First-principles data

DFT-PBEsol run on Al4P3N (space group P-43m) finished: formation energy from the elements = -0.64 eV per atom
DFT-PBE run on Ge4S3Se5 (space group C2), (100) surface, 10.2 Å film finished: surface energy γ = 0.28 J m-2
MACE-MPA-0 (machine-learned potential) run on HfSiO4 (space group I-4m2), Si_Hf^{0} defect, (001) biaxial strain ε = +1% (indexed on the ordered crystal's axes), 24 atoms per cell, elemental reference states finished: defect formation energy = 2.72 eV
DFT-PBEsol run on Zn6S5Se (space group P3m1), In_Zn defect (site 5 of 6), 1 out of 18 (remark: doubtful: the moment doesn't fit the electron count, so bands are partly filled on this k-mesh) finished: net μ_spin per cell = 0.875 μ_B, max. atomic spin moment m_s = 0.216 μ_B